DFT results

Within r2SCAN meta-GGA, Ba<sub>4</sub>I<sub>2</sub>PbSe in P2/m, No. 10 (-3% biaxial strain in the (001) plane) is found to have a longest center-to-vertex distance in the Pb coordination polyhedron of 3.368 angstrom and a perpendicular strain ε<sub>⊥</sub> along the (001) normal of 2.805 %.